| Formula | Symmetry | Case | Theory | Remark | Result |
|---|---|---|---|---|---|
| HfZrO4 | Pc | Ta on Hf's site next to interstitial O, polar orthorhombic phase, Hf and Zr in alternate (001) planes, charge -1 | DFT-r2SCAN | such values missed their lab check, which had only other elements; the frozen core may make Hf's shifts 10 to 20% too large | initial-state Hf 4f binding-energy shift from the perfect crystal (one atom 3.8 Å from the defect's centre) -0.26 eV; initial-state Hf 4f binding-energy shift from the perfect crystal (one atom 5.1 Å from the defect's centre) -0.02 eV |
| monoclinic hafnium oxide | P2_1/c | defect pair of a substitutional Sc impurity at the Hf site and a substitutional Nb impurity at the Hf site, charge state 0 | DFT-r2SCAN | such values missed their lab check, which had only other elements | initial-state Hf 4f binding-energy shift from the perfect crystal (one atom 3.1 Å from the defect's centre) 0.09 eV |
| zircon-type hafnium silicate | - | defect pair of a H interstitial and an O vacancy, charge state -1 | DFT-r2SCAN | such values missed their lab check, which had only other elements; the frozen core may make Hf's shifts 10 to 20% too large | initial-state Hf 4f binding-energy shift from the perfect crystal (one atom 1.8 Å from the defect's centre) -0.61 eV; initial-state Hf 4f binding-energy shift from the perfect crystal (one atom 2.1 Å from the defect's centre) -0.53 eV |